Calculated properties

Compound & Symmetry & Case & Method & Calculated E$_{g}$^dir [eV] & expt. \\
\hline
BaHCl & - & (100) film, about 9 Å thick, with Pb for the outermost Ba & PBE+D3(BJ) & 2.351 & - \\
cubic GaP(110) surface & - & 3.9 Å film & HSE06@PBE & 2.823 & bulk GaP (F-43m): smallest direct gap 2.8 eV \\
wurtzite GeC & - & - & revPBE+D3(BJ) & 3.103 & - \\
Al$_{6}$As$_{5}$P & P31m, #157 & - & LDA & 1.652 & - \\
Ga3PAs2 & Imm2 & - & HSE06@PBE & 1.682 & - \\
hexagonal InN(10-10) surface & - & 6.1 Å film & GGA-PBEsol & 0.622 & bulk InN (P63mc): band gap 0.7 eV (approximate) \\
3C-SiC & F-43m & (110) surface, 7.7 Å film, hydrogen-capped & PBE0@PBE & 3.802 & bulk SiC (cubic, F-43m): smallest direct gap 6.0 eV (300 K) \\
Cd$_{2}$ZnS$_{3}$ & P3m1, #156 & - & HSE06+D3(BJ) & 2.261 & - \\
ordered Hg$_{0.5}$Zn$_{0.5}$Te(11-20) surface & R3m, #160 & 8.9 Å film & HSE & 1.835 & - \\
K2Se3 & Cmc21 & (110) surface, 17.9 Å film & HSE06@PBE & 1.551 & - \\
rock-salt NaBr & Fm-3m & - & HSE & 5.283 & band gap 7.5 eV (NaCl structure) \\
LuTaO$_{4}$(001) surface & P2/c, #13 & 5.2 Å film & HSE06@PBE & 5.039 & - \\